Simulation summary

At the r²SCAN+U level, Co15CrF16O24Te8 (P1, No. 1) shows a shear elastic modulus of 42 GPa and an E-modulus of 107 GPa.
According to r²SCAN, double perovskite Ca2GaNbO6 has a shear elastic modulus of 96 GPa and an E-modulus of 244 GPa.
According to r²SCAN, Ra4TiO6 (R-3c) has a shear elastic modulus of 37 GPa and an E-modulus of 94 GPa.
According to r²SCAN, K2LaO10Sb3 (Pnn2, No. 34) has a shear elastic modulus of 55 GPa and an E-modulus of 140 GPa.
At the r²SCAN level, B2Nb2W (P4/mbm, No. 127) shows a shear elastic modulus of 206 GPa and an E-modulus of 497 GPa.
At the r²SCAN+U level, F6NiSn2 (Pa-3, No. 205) shows a shear elastic modulus of 12 GPa and an E-modulus of 27 GPa.
According to r²SCAN, Cu27Se16 (P2) has a shear elastic modulus of 22 GPa and an E-modulus of 60 GPa.
According to r²SCAN, BaY2F8 (C2/m) has a shear elastic modulus of 38 GPa and an E-modulus of 99 GPa.
At the r²SCAN level, Ca3MgTe4 (I4/mmm, No. 139) shows a shear elastic modulus of 27 GPa and an E-modulus of 66 GPa.
At the r²SCAN level, C3O6Sc8 (P-31m, No. 162) shows a shear elastic modulus of 96 GPa and an E-modulus of 235 GPa.
At the r²SCAN level, KHg4Ga5Se6S6 (P1) shows a shear elastic modulus of 17 GPa and an E-modulus of 43 GPa.
At the r²SCAN level, Au5Sr (P6/mmm, No. 191) shows a shear elastic modulus of 27 GPa and an E-modulus of 75 GPa.
At the r²SCAN level, LiAgZn4Al2O8 (Pc) shows a shear elastic modulus of 40 GPa and an E-modulus of 109 GPa.
According to r²SCAN+rVV10, orthorhombic GeS2 (Fdd2) has a shear elastic modulus of 14 GPa and an E-modulus of 36 GPa. When GeS2 (amorphous) is measured, the shear modulus is 8.9 GPa and the Young's modulus is 20 GPa.
At the r²SCAN level, CoSiY2 (P6_3/mmc, No. 194) shows a shear elastic modulus of 23 GPa and an E-modulus of 61 GPa.
At the r²SCAN level, Cu18Ga8GdIn9O36 (P3m1, No. 156) shows a shear elastic modulus of 47 GPa and an E-modulus of 127 GPa.